First-principles data

formula  space group  functional  result
Ag5PdAl9  R3  r2SCAN  mass density 5.692 g/cc; average distance from each atom to its closest neighbor 2.552 Å; unit-cell parameter a 7.517 Å; lattice parameter c 15.89 Å; average distance d_avg from Ag to the 11 nearest atoms 2.787 Å; average distance d_avg from Pd to the 11 nearest atoms 2.735 Å
Cu2HgSiSe2Te2  Fmm2  HSE06  mass density 6.268 g/cc; average distance from each atom to its closest neighbor 2.455 Å; unit-cell parameter a 8.396 Å; lattice parameter b 8.506 Å; lattice parameter c 11.41 Å; average distance d_avg from Se to the 3 nearest atoms 2.408 Å
In3GaAl4N6P2  Cm  r2SCAN  mass density 4.793 g/cc; average distance from each atom to its closest neighbor 2.026 Å; unit-cell parameter a 11.86 Å; lattice parameter b 6.996 Å; lattice parameter c 6.769 Å; β (conventional cell) 124.5 degrees
TiInAl2N4  Pm  PBEsol  mass density 4.664 g/cc; average distance from each atom to its closest neighbor 1.939 Å; average distance d_avg from Ti to the 4 nearest atoms 1.971 Å; average distance d_avg from In to the 4 nearest atoms 2.155 Å